DFT results

HSE predicts that a copper atom occupying a zinc lattice site (Cu_{Zn}) in Zn4B6O13 (#217) (1 in every 8 substituted) has a computed widest gap near the Fermi level of 2.687 eV, a computed gap between filled and empty levels of 2.421 eV, a net spin moment of the cell of 1 μB and a largest spin moment on one atom of 0.799 μB. When undoped Zn4B6O13 (I-43m) is measured, the band gap is 5.8 eV.
r²SCAN gives the (001) surface of Ti2TaW2Mo4 (C2/m) (20.1 Å film) a surface energy of 2.68 J/m².
vdW-DF-cx predicts that Ni2B2ClF9 (P1) (close pair) (remark: not the ground state; doubtful) has a computed widest gap near the Fermi level of 2.983 eV.
GGA-PBEsol gives the MnCoGe (10-10) surface (#189) (film 21.0 angstroms in thickness) a mean distance to the nearest neighbour of 2.376 Å, a distance between the film's outermost nuclei of 19.70 Å and a shortest distance between two atoms of 2.284 Å.
r²SCAN gives neutral antisite antimony on the silver sublattice (Sb_{Ag}) in FrRb2Ag3Sb2 (#166) (periodic cell with 32 atoms) (remark: doubtful: the moment doesn't fit the electron count, so bands are partly filled on this k-mesh) a net spin moment of the cell of 1 μB and a largest spin moment on one atom of 0.325 μB.
GGA-PBEsol predicts that WP2 (#36) has a density of states within about 0.4 eV of the Fermi level of 0.182 states/eV per atom.
vdW-DF-cx predicts that a palladium atom occupying an indium lattice site (Pd_{In}) in orthorhombic InS (1 in every 16 substituted) (remark: doubtful) has a computed gap between filled and empty levels of 0.000 eV.
DFT-LDA gives a tin atom occupying a bismuth lattice site (Sn_{Bi}) in Pd2BiO4 (#2) (1 in every 4 substituted) a density of states within about 0.4 eV of the Fermi level of 0.232 states/eV per atom.
SG4 gives PbGe3Te12 (#139) an energy of formation of -0.03 eV per atom.
rev-vdW-DF2 predicts that neutral antisite hafnium on the zirconium sublattice (Hf_{Zr}) in ordered Hf0.5Zr0.5Ge (#166) (periodic cell with 28 atoms) has a density of states within about 0.4 eV of the Fermi level of 0.266 states/eV per atom.
PET-OMat-S (machine-learned potential) gives BaAl2Sn2 (#139) an elastic constant C44 of 6.45 GPa, a Poisson's ratio (Hill average) of 0.384, a longitudinal speed of sound in a polycrystal of 3.174 km/s, a transverse speed of sound in a polycrystal of 1.378 km/s and an elastic Debye temperature of 151.4 K.
SevenNet-0 (machine-learned potential) gives YMnFeGe2 (#22) an energy of mixing from YMn2Ge2 and YFe2Ge2 in the I4/mmm structure of 2.759 meV/atom.
SOGGA predicts that neutral antisite rhodium on the palladium sublattice (Rh_{Pd}) in Fe4RhPd4 (#139) (periodic cell with 27 atoms) has a density of states within about 0.4 eV of the Fermi level of 1.016 states/eV per atom, a spin polarisation near the Fermi level of -48.01 %, a net spin moment of the cell of 43.35 μB and a largest spin moment on one atom of 3.053 μB.
r²SCAN predicts that Pd8CdAu7Bi2 (#8) has a computed band gap of 0.00 eV.
HSE predicts that a nickel atom occupying an aluminum lattice site (Ni_{Al}) in ScAlO3 perovskite (1 in every 8 substituted) has a computed widest gap near the Fermi level of 2.580 eV, a computed gap between filled and empty levels of 2.580 eV, a net spin moment of the cell of 1 μB and a largest spin moment on one atom of 0.871 μB.
GGA-PBEsol predicts that neutral antisite ruthenium on the copper sublattice (Ru_{Cu}) in Ru2NiCu (#123) (36-atom supercell, referenced to the pure elements) has a defect formation energy of -0.26 eV.
PET-OMat-S (machine-learned potential) gives the Cs2BaCd2Te4 (010) surface (#12) (film 7.1 angstroms in thickness) a surface energy of 0.32 J/m².
GAM predicts that a zinc atom occupying a palladium lattice site (Zn_{Pd}) (4-fold site) in La2Pd3IrSn4 (#21) (1 in every 9 substituted) (remark: doubtful: it includes the strain energy of another functional's geometry) has a substitution energy of 1.01 eV.
GGA-PBEsol gives the RhPdO2 (10-10) surface (#166) (film 5.2 angstroms in thickness) a density of states within about 0.2 eV of the Fermi level of 0.627 states/eV per atom.
r2SCAN+D3(BJ) predicts that Sn substituting for P in PNF2 (Cmc21) (1 in 8) has a lattice constant a of 8.493 Å, a lattice constant b of 5.270 Å, a lattice constant c of 5.033 Å, a mean distance from the doped site to its 4 nearest neighbours of 1.953 Å and a change in volume per atom of 4.886 %.
r²SCAN gives an iodine atom occupying a selenium lattice site (I_{Se}) (next to 6 Pb) in MgPb2Se3 (#164) (1 in every 12 substituted) a lattice constant a of 4.177 Å, a lattice constant c of 10.76 Å, a mean distance from the doped site to its 6 nearest neighbours of 3.263 Å and a change in volume per atom of 2.350 %.
PET-OMat-S (machine-learned potential) predicts that a palladium atom occupying a cobalt lattice site (Pd_{Co}) in TiCo (#221) (1 in every 16 substituted) has a substitution energy of 0.17 eV.
HSE gives V9W (#11) a density of states within about 0.4 eV of the Fermi level of 1.161 states/eV per atom.
r²SCAN gives the Cs2NiBr5 (100) surface (#107) (film 18.8 angstroms in thickness) a net moment of 0.12 μB per atom.
r2SCAN+D3(BJ)-ATM gives an ultrathin sheet of Hf3S2SeTe3 (#8) (1L) an electron affinity of 4.77 eV.
SevenNet-0 (machine-learned potential) predicts that a neutral titanium monovacancy (V_{Ti}) (site 3 of 4) in Ti9ZnIn2 (#123) (24-atom supercell, referenced to the pure elements) has a defect formation energy of 1.39 eV.
rVV10 gives WMo3S3Te5 (#6) a bulk modulus of 42 GPa.
r²SCAN gives Cu2HgIn2S5 (#8) a volume of 22.1 Å³ per atom.
r²SCAN gives a neutral tantalum monovacancy (V_{Ta}) in 6H hexagonal perovskite Ba3SrTa2O9 (30-atom supercell, referenced to the pure elements) (remark: doubtful: the cell, or its vacuum, may be too small for this result) a defect formation energy of 17.86 eV.
r2SCAN+SOC gives the VRu3 (10-10) surface (#194) (film 4.7 angstroms in thickness) a work function of 4.78 eV.
MACE-MPA-0 (machine-learned potential) gives a tungsten atom occupying a hafnium lattice site (W_{Hf}) in MgHf2Ni9 (#123) (1 in every 8 substituted) a substitution energy of 1.69 eV.
HSE predicts that Li2CrF6 (#136) (remark: doubtful) has a computed widest gap near the Fermi level of 3.030 eV.